First-principles data

## Y2IrPtSi4 (Amm2)
r2SCAN meta-GGA results
ε_2 at 3 eV excluding the intraband (Drude) term: 11
ε_2 at 5 eV excluding the intraband (Drude) term: 8.0